DFT results

We ran r2SCAN meta-GGA on B on Si's site in β-Si3N4 in P63/m and found that its distance from the B atom to its nearest neighbour, N (charge 0) is 1.59 Å and its displacement of the B atom from the lattice site (charge 0) is 0.09 Å.